Computed values

With HLE17, we obtain for hexagonal Mg₃PdGa₂Al₃ (101̄0) (space group P6̄2m) (11.9 Å thick film) a WF of 4.5 eV.
With TPSS, we obtain for a neutral missing C atom (site 2 of 2) in rhombohedral TiMoC (space group R3m) (periodic cell with 24 atoms) a N(E) within ~0.4 eV of EF of 0.751 states/eV per atom.